crystal  case  functional  remark  result
CoSi$_{2}$(111) (bare, Si-Co-Si termination)  surface Si atom (bonded to 2 Co and Si, and to O of the adsorbate; 0.2 Å above the adsorbate-free surface's top heavy atom; one of 2 alike) beside reacted O2 (split into 2 × O (on Si)), surface coverage 0.91 nm⁻²  r2SCAN+rVV10  other products may be lower  d$_{min}$(Si–Co) 2.21 angstrom; length of the longest silicon–cobalt bond 2.26 angstrom; d_Si-Si 2.45 angstrom; Si(surface)-O(adsorbate) bond distance 1.67 angstrom
amorphous InGaZnO_x (In/Ga/Zn molar ratio 1/3/6)  Zn atom (bonded to 4 O at 1.88 to 2.12 Å), defect-free, melt-quenched sample 2  HSE06 on r2SCAN geometries  such values missed their lab check; a learned potential made the glass; the sign means little, as η is near 1  C_Q (e²qQ/h) of ⁶⁷Zn -28.5 MHz
hydroxylated monoclinic ZrO2(-111), with 4.5 bridging OH per nm²  reaction [C4H8O]H* + HfCl4 → [C4H8O]HfCl3* + HCl at a full inhibitor layer of butanal (bound by butanal + H* → C4H9O*; 3.0 per nm²), 1.33 nm² cell, gas at 10 Pa  transition-state theory on rev-vdW-DF2//r2SCAN+rVV10  not checked against measurements; an unconfirmed saddle; with estimated vibrations  activation energy for reaction out of the adsorbed state from the Arrhenius equation at 250 °C 0.23 eV; common logarithm of the forward reaction rate coefficient (per second, from the adsorbed state) at 250 °C 10.9; log10 of the reaction probability at 250 °C 0.0
an isolated pair of neutral He and Na atoms  lowest electronic state found, relative to the separate atoms  scalar-relativistic Hartree-Fock  not checked against measurements  interaction energy at a separation of 2 Å 0.367 eV; interaction energy at a separation of 2.2 Å 0.268 eV; interaction energy at a separation of 2.4 Å 0.205 eV; interaction energy at a separation of 2.6 Å 0.158 eV; interaction energy at a separation of 2.8 Å 0.122 eV; interaction energy at a separation of 3 Å 0.092 eV
Si$_{0.5}$Ge$_{0.5}$(100)-(2×1), with one Cl on each dimer atom  etch step (*Ge)(*Si)SiCl2 → the surface without it + SiCl2(g) (SiCl2 leaving; once the site has reacted with 1 HCl), 1.22 nm² surface cell  HSE06-D3(BJ)//r2SCAN+rVV10 with a ωB97M-V cluster correction  r2SCAN+rVV10 missed its lab check on desorption; includes the strain of a crowded layer; one random arrangement of the alloy  reaction energy with the separated products as the final state 3.02 eV
Cl-for-Ir substitution at the Σ5 (310)[001] symmetric tilt grain boundary in IrAl of CsCl type  Ir-site substitution, d = 1.2 Å from the GB plane, GB area per solute 0.85 nm²  r2SCAN  not checked against measurements; the solute relaxes over 1 Å off that site  ΔE$_{seg}$ from a substitutional site in bulk IrAl (negative = attractive) -2.20 eV
amorphous InGaZnO_x (In/Ga/Zn molar ratio 5/1/6)  O atom (bonded to 4 In; 3.92 Å from the defect) at an O vacancy holding one H (charge -1; as H on metal; the missing O was bonded to 2 In and 2 Zn; nearest metals Zn at 1.9 Å, In at 2.1 Å, In at 2.1 Å, Zn at 2.5 Å and In at 3.2 Å)  HSE06 on r2SCAN geometries  such values missed their lab check; a learned potential made the glass; it may ionize in a larger cell; metals trap two of the electrons, and in HSE06 such forms are almost never as stable as charge +1  ¹⁷O quadrupolar coupling constant C_Q -1.75 MHz
bare W(110)  reaction Hf(NMe2)4 → C8H23HfN4* + H* (by C-H scission; Hf(NMe2)4 = tetrakis(dimethylamido)hafnium) at a full inhibitor layer of p-toluidine (bound by toluidine → C7H8N* + ½ H2; 2.0 per nm²), 1.48 nm² cell  optB88-vdW//r2SCAN+rVV10  not checked against measurements; the inhibitors move aside, over an unknown barrier  ΔE, separated reactants → adsorbed products 0.24 eV
an isolated pair of neutral Tc and W atoms  lowest electronic state found  scalar-relativistic r2SCAN  -  gap from the lowest to the next electron configuration found with the atoms 1.4 Å apart 0.52 eV; gap from the lowest to the next electron configuration found with the atoms 1.5 Å apart 0.49 eV; gap from the lowest to the next electron configuration found with the atoms 1.6 Å apart 0.30 eV; gap from the lowest to the next electron configuration found with the atoms 1.8 Å apart 0.09 eV; gap from the lowest to the next electron configuration found with the atoms 2 Å apart 0.03 eV
δ-HfN  -  PBEsol + Boltzmann transport  the same calculation in r2SCAN missed its lab check  electron mean free path at 295 K, ρλ/ρ$_{ph}$ 6.03 nm; λ$_{e}$ (current-weighted, T = 295 K) 6.23 nm
gas-phase DEA reaction MoBr$_{4}$ + e⁻ → MoBr$_{3}$ + Br⁻  -  CCSD(T)//ωB97X-D3(BJ)  not checked against measurements  0 K thermochemical threshold energy -0.45 eV
gas-phase dissociative electron attachment e⁻ + GaEtCl2 → GaCl2⁻ + C2H5  -  r2SCAN-D4//ωB97X-D3(BJ)  not checked against measurements  0 K thermochemical threshold energy -0.18 eV